- Ba$_6$Zn$_6$Ge$_3$Sn$_2$Si (P$\bar{6}$2m, hexagonal): PBEsol formation energy -0.48 eV/atom
- Ga$_3$Pt$_2$La$_2$Ge$_3$ (C2, monoclinic): r2SCAN formation energy -0.89 eV/atom
- Ga$_3$RhSc$_4$ (P4/mmm, tetragonal): r2SCAN formation energy -0.77 eV/atom
- Ca5MgTe4S2 (C2/m): PBEsol formation energy -1.64 eV/atom
- Pd$_4$Mn (I4/m, tetragonal): PET-OMat-S (machine-learned potential) (remark: not the ground state) formation energy -0.19 eV/atom
- Zr$_4$AsS$_5$ (C2/m, monoclinic): SevenNet-0 (machine-learned potential) formation energy -1.46 eV/atom
- ZnAgPdBa (R3m, rhombohedral): HSE06 (remark: doubtful: it includes the strain energy of another functional's geometry) formation energy -0.46 eV/atom
- ZrS$_2$Br$_2$ (P$\bar{1}$, triclinic): r2SCAN+D3(BJ)-ATM formation energy -1.53 eV/atom